Simulation summary

Within HSE, PbMgCd2Zn2Se6 (Cm) is found to have a CBM effective mass of 0.32 m_e.

Cs3ClBr2 (P-3m1) was studied in WC, where its CBM effective mass equals 0.39 m_e.

Al4SbAs3 (P2_1) was studied in r2SCAN+D4, where its CBM effective mass equals 0.08 m_e.

Within r2SCAN+D3(BJ), Hg4BrCl5I2 (Fmm2) is found to have a CBM effective mass of 0.25 m_e.

Within PBEsol+D3(BJ), Li2BaSe2 (I4/mmm) (remark: doubtful) is found to have a CBM effective mass of 0.41 m_e.

Cd8S6TeSe (Pm) was studied in DFT-LDA, where its CBM effective mass equals 0.08 m_e.

CsAlC2S2O4 (P-1) was studied in GGA-PBEsol (remark: doubtful), where its CBM effective mass equals 2.06 m_e.

Within GGA-PBEsol, Cs2SrCaCl6 (Fm-3m) is found to have a CBM effective mass of 0.39 m_e.

Rb3MoO3F3 (R3) was studied in MVS, where its CBM effective mass equals 3.30 m_e.

Within DFT-LDA, Hf4Au4InGa3 (P-43m) is found to have a CBM effective mass of 0.35 m_e.

Sn4S7Se (R3m) was studied in DFT-LDA, where its CBM effective mass equals 0.39 m_e.

Within OFR2, magnesium polonide (MgPo) (F-43m) is found to have a CBM effective mass of 0.11 m_e.

Mg4PAsI2 (P2/m) was studied in r²SCAN (remark: doubtful), where its CBM effective mass equals 0.28 m_e.

ZrSn2S3Se3 (P3m1) was studied in EV93, where its CBM effective mass equals 0.54 m_e.

Within AK13, In2B2O4SeS (Cm) is found to have a CBM effective mass of 0.68 m_e.

Within r²SCAN, half-Heusler yttrium platinum antimonide is found to have a CBM effective mass of 0.05 m_e.

Sn2Ge3SSe4 (R3m) was studied in vdW-DF2 (remark: doubtful: it relaxed to a cell whose proportions differ from the given one's by over 8%), where its CBM effective mass equals 0.26 m_e.

Within r2SCAN+D4, BaSrSe2O6 (R-3) is found to have a CBM effective mass of 2.20 m_e.

Within r²SCAN, In2Al2As3Sb (Pmm2) is found to have a CBM effective mass of 0.08 m_e.

barium hafnium sulfide (BaHfS3) (R-3c) was studied in r²SCAN, where its CBM effective mass equals 0.33 m_e.

NaTlCdTe2 (C2/m) was studied in HLE16, where its CBM effective mass equals 0.37 m_e.

Rb2HfCl2Br4 (C2/m) was studied in r²SCAN (remark: doubtful), where its CBM effective mass equals 1.56 m_e.

Within r2SCAN+SOC, Ba2TlInBr5Cl (P1) (remark: doubtful) is found to have a CBM effective mass of 1.34 m_e.

Within r²SCAN, CdPbO3 (R-3) (remark: doubtful: the gap is so narrow that the bands may be inverted) is found to have a CBM effective mass of 0.12 m_e.